Crystal	Space group	Functional	Result
Zr3TiPd2	P4mm	r²SCAN	average Zr Bader charge 0.81 e; average Ti Bader charge 0.88 e; average Pd Bader charge -1.52 e
ErGa3	Pm-3m	r²SCAN	average atomic basin volume of erbium from Bader analysis 15.5 Å^3; average atomic basin volume of gallium from Bader analysis 19.6 Å^3
C11H8Cl2N2OS	P-1	r²SCAN+rVV10 shifted to the HSE06 gap	refractive index in the long-wavelength limit 1.83; ε_inf 3.34; 589 nm refractive index 1.88; Δn (long-wavelength limit) 0.262; birefringence at a wavelength of 589 nm 0.289; Abbe number 23
CaNb4O6	P4/mmm	r²SCAN	interband part of Im ε(ω) at a photon energy of 3 eV 12; interband part of Im ε(ω) at a photon energy of 5 eV 6.9